An O vacancy holding one H (charge 0; as H on metal; the missing O was bonded to 3 In and 1 Ga; nearest metals Ga at 1.9 Å, In at 2.6 Å, In at 2.6 Å, In at 3.2 Å and Ga at 3.2 Å) in amorphous InGaZnO4 of low density (5.53 g/cm³) was studied in HSE06 (remark: not checked against measurements; a learned potential made the glass), where its energy relative to the average of the states with one more and one fewer electron (positive means this form is never stable) equals 0.78 eV.
An O vacancy (charge +1; the missing O was bonded to 3 Ga; nearest metals Ga at 1.8 Å, Ga at 2.0 Å, Ga at 2.5 Å, In at 3.4 Å and Ga at 3.9 Å) in amorphous oxide of In and Ga in the atomic ratio 1:1 was studied in HSE06 (remark: not checked against measurements; a learned potential made the glass; it may ionize in a larger cell), where its energy relative to the average of the states with one more and one fewer electron (positive means this form is never stable) equals 1.29 eV.
Within HSE06, an O vacancy (charge +1; the missing O was bonded to 3 Ga; nearest metals Ga at 1.9 Å, Ga at 2.4 Å, Ga at 3.0 Å, Ga at 3.2 Å and Ga at 3.7 Å) in amorphous Ga₂O₃ (remark: not checked against measurements; a learned potential made the glass) is found to have an energy relative to the average of the states with one more and one fewer electron (positive means this form is never stable) of 0.45 eV.
Within HSE06, an O vacancy (charge +1; the missing O was bonded to 1 Ga and 2 Zn; nearest metals Ga at 1.9 Å, Zn at 2.1 Å, Zn at 2.5 Å, Zn at 3.2 Å and Ga at 3.3 Å) in amorphous In-Ga-Zn oxide (In:Ga:Zn = 1:1:2) (remark: not checked against measurements; a learned potential made the glass) is found to have an energy relative to the average of the states with one more and one fewer electron (positive means this form is never stable) of 0.43 eV.
An O vacancy (charge +1; the missing O was bonded to 2 In and 2 Zn; nearest metals In at 2.0 Å, Zn at 2.1 Å, In at 2.2 Å, Zn at 2.6 Å and Ga at 3.6 Å) in amorphous InGaZnO_x (In/Ga/Zn molar ratio 5/1/6) was studied in HSE06 (remark: not checked against measurements; a learned potential made the glass), where its energy relative to the average of the states with one more and one fewer electron (positive means this form is never stable) equals 0.48 eV.
An O vacancy (charge +1; the missing O was bonded to 1 Ga and 2 Zn; nearest metals Ga at 1.8 Å, Zn at 2.0 Å, Zn at 2.8 Å, Zn at 3.0 Å and Zn at 3.3 Å) in amorphous InGaZnO_x (In/Ga/Zn molar ratio 2/1/1) was studied in HSE06 (remark: not checked against measurements; a learned potential made the glass), where its energy relative to the average of the states with one more and one fewer electron (positive means this form is never stable) equals 0.59 eV.
Within HSE06, an O vacancy (charge +1; the missing O was bonded to 1 In, 1 Ga and 1 Zn; nearest metals Ga at 1.7 Å, Zn at 2.0 Å, In at 2.5 Å, Ga at 3.1 Å and In at 3.5 Å) in amorphous InGaZnO_x (In/Ga/Zn molar ratio 1/3/2) (remark: not checked against measurements; a learned potential made the glass) is found to have an energy relative to the average of the states with one more and one fewer electron (positive means this form is never stable) of 0.88 eV.
An O vacancy (charge +1; the missing O was bonded to 1 Ga and 2 Zn; nearest metals Zn at 1.8 Å, Ga at 1.9 Å, Zn at 2.3 Å, Zn at 3.5 Å and Zn at 3.6 Å) in amorphous InGaZnO_x (In/Ga/Zn molar ratio 1/1/4) was studied in HSE06 (remark: not checked against measurements; a learned potential made the glass), where its energy relative to the average of the states with one more and one fewer electron (positive means this form is never stable) equals 1.07 eV.
Within HSE06, an O vacancy holding one H (charge 0; as H on metal; the missing O was bonded to 1 In and 2 Ga; nearest metals Ga at 1.8 Å, Ga at 1.9 Å, In at 2.2 Å, Ga at 3.5 Å and Ga at 3.8 Å) in amorphous InGaZnO_x (In/Ga/Zn molar ratio 2/3/1) (remark: not checked against measurements; a learned potential made the glass) is found to have an energy relative to the average of the states with one more and one fewer electron (positive means this form is never stable) of 1.31 eV.
Within HSE06, an O vacancy holding two H (charge +1; as H2; the missing O was bonded to 2 In, 1 Ga and 1 Zn; nearest metals Ga at 2.0 Å, Zn at 2.6 Å, In at 2.8 Å, In at 3.1 Å and In at 3.6 Å) in amorphous InGaZnO_x (In/Ga/Zn molar ratio 3/2/1) (remark: not checked against measurements; a learned potential made the glass; it may ionize in a larger cell) is found to have an energy relative to the average of the states with one more and one fewer electron (positive means this form is never stable) of 1.75 eV.
An O vacancy holding one H (charge 0; as H on metal; the missing O was bonded to 3 Ga; nearest metals Ga at 1.8 Å, Ga at 1.8 Å, Ga at 2.4 Å, Ga at 3.4 Å and Ga at 3.5 Å) in amorphous oxide of In and Ga in the atomic ratio 1:5 was studied in HSE06 (remark: not checked against measurements; a learned potential made the glass), where its energy relative to the average of the states with one more and one fewer electron (positive means this form is never stable) equals 1.52 eV.
Within HSE06, an O vacancy (charge +1; the missing O was bonded to 4 In; nearest metals In at 2.2 Å, In at 2.2 Å, In at 2.3 Å, In at 2.7 Å and In at 3.8 Å) in amorphous InGaZnO_x (In/Ga/Zn molar ratio 4/1/1) (remark: not checked against measurements; a learned potential made the glass; it may ionize in a larger cell) is found to have an energy relative to the average of the states with one more and one fewer electron (positive means this form is never stable) of 1.21 eV.
An O vacancy (charge +1; the missing O was bonded to 3 Ga; nearest metals Ga at 1.9 Å, Ga at 2.1 Å, Ga at 2.2 Å, Zn at 2.9 Å and Ga at 3.0 Å) in amorphous oxide of Ga and Zn in the atomic ratio 5:1 was studied in HSE06 (remark: not checked against measurements; a learned potential made the glass; it may ionize in a larger cell), where its energy relative to the average of the states with one more and one fewer electron (positive means this form is never stable) equals 0.57 eV.
Within HSE06, an O vacancy holding one H (charge 0; as H on metal; the missing O was bonded to 1 Ga and 3 Zn; nearest metals Ga at 1.7 Å, Zn at 2.2 Å, Zn at 2.3 Å, Zn at 2.7 Å and Zn at 3.3 Å) in amorphous Ga-Zn oxide (Ga:Zn = 1:5) (remark: not checked against measurements; a learned potential made the glass; it may ionize in a larger cell) is found to have an energy relative to the average of the states with one more and one fewer electron (positive means this form is never stable) of 0.81 eV.
Within HSE06, an O vacancy (charge +1; the missing O was bonded to 1 In, 1 Ga and 1 Zn; nearest metals Ga at 1.9 Å, Zn at 2.3 Å, In at 2.5 Å, Ga at 3.2 Å and Zn at 3.2 Å) in amorphous InGaZnO_x (In/Ga/Zn molar ratio 1/2/1) (remark: not checked against measurements; a learned potential made the glass) is found to have an energy relative to the average of the states with one more and one fewer electron (positive means this form is never stable) of 0.58 eV.
Within HSE06, an O vacancy (charge +1; the missing O was bonded to 2 In, 1 Ga and 1 Zn; nearest metals In at 1.7 Å, In at 1.9 Å, Ga at 2.2 Å, Zn at 3.0 Å and Ga at 3.4 Å) in amorphous InGaZnO_x (In/Ga/Zn molar ratio 3/1/2) (remark: not checked against measurements; a learned potential made the glass; it may ionize in a larger cell) is found to have an energy relative to the average of the states with one more and one fewer electron (positive means this form is never stable) of 0.57 eV.